First-principles data

compound & space group & system & method & remark & work function [eV] \\
\hline
Sc3In2Se6 & - & slab cut parallel to the (010) plane, approximately 12 Å thick, indexed in the ordered unit cell, with Bi on the outermost In sites & HSE06 & - & 4.23 \\
(110) orthorhombic Cr3C2 surface & Cmcm & 10.7 Å thick & HSE06 & - & 4.16 \\
(11-20) rhombohedral AlSnS2 surface & R-3m & 6.9 Å thick & BLYP & - & 5.21 \\
Ba2Sr2Zn & - & slab cut parallel to the (001) plane, with a thickness of about 13 Å, orientation given in the ordered crystal's own axes & HSE12s & - & 2.60 \\
(010) monoclinic CuGe2P3 surface & Cc & 17.0 Å thick & r2SCAN+D3(BJ)-ATM & doubtful & 4.85 \\
(100) monoclinic Au5Zn2 surface & C2/c & 12.7 Å thick & r2SCAN+SOC & - & 4.74 \\
SrNi4Sn2 & - & slab cut parallel to the (101) plane, around 8 Å in thickness & rev-vdW-DF2 & - & 3.95 \\
Sc3IrGa2Al3 & - & slab cut parallel to the (10-10) plane, approximately 12 Å thick, indexed in the ordered unit cell, with Si on the outermost Ga sites & GGA-PBEsol & - & 3.38 \\